An O atom (in C2CoNO3; bonded to C; one of 2 alike) of the adsorbed product of the step Co(CO)3(NO) → Co(CO)2(NO)* + CO on α-cristobalite SiO2(101) with 4.9 single silanols per nm² (coverage 0.61 per nm²) was studied in r2SCAN on r2SCAN+rVV10 geometries (remark: the product may have lower forms), where its ground-state QTAIM charge of O equals -1.14 e, its Bader charge on O in the core-hole state, including the charge of the hole equals -0.66 e and its ΔN$_{Bader}$ of the adsorbate (core-hole state minus ground state, overestimates charge transfer) equals 0.10.

Within DFT (r2SCAN), aluminum on the silicon site next to a missing oxygen atom in zircon (ZrSiO$_{4}$) (charge +1) is found to have a mean Bader charge on 2 O atoms at 3.4 Å from the defect centre of -1.48 e, a Bader atomic charge at a single O site (distance to defect centre: 3.5 Å) of -1.50 e, a Bader atomic charge at a single Zr site (distance to defect centre: 3.5 Å) of 2.71 e, a mean Bader charge on 2 O atoms at 3.8 Å from the defect centre of -1.50 e, a Bader atomic charge at a single Si site (distance to defect centre: 4.0 Å) of 3.18 e and a Bader atomic charge at a single Si site (distance to defect centre: 5.1 Å) of 3.18 e.

Within DFT (r2SCAN), Ti on Hf's site next to interstitial N in monoclinic HfO2 in P21/c (charge +1, atom: O with 1 N at 1.44 Å, 2 Hf at 2.15 to 2.39 Å and 1 Ti at 2.17 Å, 1.4 Å from the defect) is found to have an O Bader charge q (ground state) of -0.89 e and a change in O Bader charge relative to the perfect crystal of 0.40 e.

A surface O atom (bonded to O and 5 La; 3.5 Å below the adsorbate-free surface's top heavy atom) beside reacted F2 (split into 2 × F (on La)) on hexagonal La$_{2}$O$_{3}$(0001) hydroxylated to 10.0 OH groups/nm² (coverage 0.83 per nm²) was studied in r2SCAN on r2SCAN+rVV10 geometries (remark: one of several forms of this termination; the surface is metastable, as it has a lower form; other products may be lower), where its ground-state QTAIM charge of O equals -0.78 e.

Si on Y's site next to a vacancy of Y in cubic Y2O3 in Ia-3 (charge -2, on the Y site with 6 O at 2.25 to 2.33 Å) was studied in DFT (r2SCAN), where its Bader atomic charge at a single O site (distance to defect centre: 3.6 Å) equals -1.60 e, its Bader atomic charge at a single O site (distance to defect centre: 3.8 Å) equals -1.42 e, its Bader atomic charge at a single Y site (distance to defect centre: 4.0 Å) equals 2.19 e, its Bader atomic charge at a single O site (distance to defect centre: 4.3 Å) equals -1.42 e, its Bader atomic charge at a single O site (distance to defect centre: 4.6 Å) equals -1.44 e and its Bader atomic charge at a single Y site (distance to defect centre: 4.6 Å) equals 2.19 e.

Within DFT (r2SCAN), B on Be's site next to a vacancy of O in wurtzite BeO in P63mc (charge +1) is found to have a mean Bader charge on 3 O atoms at 2.0 Å from the defect centre of -1.70 e, a mean Bader charge on 3 Be atoms at 2.1 Å from the defect centre of 1.68 e, a mean Bader charge on 6 O atoms at 2.8 Å from the defect centre of -1.73 e, a mean Bader charge on 3 O atoms at 3.3 Å from the defect centre of -1.74 e and a mean Bader charge on 2 Be atoms at 3.4 Å from the defect centre of 1.72 e.

An O atom (in C9H21O3Ti; bonded to C and Ti; accepting an H bond from N; one of 3 alike) of the adsorbed product of the step N-H* + Ti(OiPr)4 → N-Ti(OiPr)3* + iPrOH on TiN(111), with a full layer of NH in the places of the next N (coverage 1.08 per nm²) was studied in r2SCAN on r2SCAN+rVV10 geometries (remark: an idealized termination; the product may have lower forms), where its ground-state QTAIM charge of O equals -1.18 e.

Within DFT (r2SCAN), fluorine on the oxygen site next to lanthanum on the zirconium site in baddeleyite (zirconium oxide) (charge 0, on the O site with 3 Zr at 2.05 to 2.16 Å) is found to have a Bader atomic charge at a single O site (distance to defect centre: 2.2 Å) of -1.30 e, a Bader atomic charge at a single O site (distance to defect centre: 2.3 Å) of -1.36 e, a Bader atomic charge at a single O site (distance to defect centre: 2.4 Å) of -1.29 e, a Bader atomic charge at a single O site (distance to defect centre: 2.6 Å) of -1.35 e, a Bader atomic charge at a single Zr site (distance to defect centre: 2.7 Å) of 2.65 e and a Bader atomic charge at a single Zr site (distance to defect centre: 2.8 Å) of 2.67 e.

Within r2SCAN on r2SCAN+rVV10 geometries, a surface O atom (bonded to H and 2 Al, and to Ga of the adsorbate; donating 2 H bonds to O; 0.2 Å above the adsorbate-free surface's top heavy atom; one of 2 alike) beside reacted Ga2Cl6 (split into 2 × Cl3Ga (on O)) on hydroxylated α-Al2O3(0001), with 15.3 bridging OH per nm² (coverage 0.73 per nm²) (remark: other products may be lower) is found to have a ground-state QTAIM charge of O of -1.44 e, a Bader charge on O in the core-hole state, including the charge of the hole of -0.95 e and a max–min spread in initial-state O 1s chemical shifts among like atoms of 0.08 eV.

An O atom (in HO2; bonded to H and O, and to Zn of the surface; donating an H bond to O) of the adsorbed product of the step OH* + H2O2 → OOH* + H2O on hydroxylated wurtzite ZnO(0001), with 5.6 bridging OH per nm² (coverage 0.92 per nm²) was studied in r2SCAN on r2SCAN+rVV10 geometries (remark: the slab has an unscreened polarization field; the product may have lower forms), where its ground-state QTAIM charge of O equals -0.75 e.

Hafnium on the gallium site next to zinc on the gallium site in β-gallia (charge 0, on the Ga site with 6 O at 1.94 to 2.07 Å, atom: O with 1 Ga at 1.83 Å, 1 Hf at 1.97 Å and 1 Zn at 2.09 Å, 2.0 Å from the defect) was studied in DFT (r2SCAN), where its O Bader charge q (ground state) equals -1.29 e and its change in O Bader charge relative to the perfect crystal equals 0.01 e.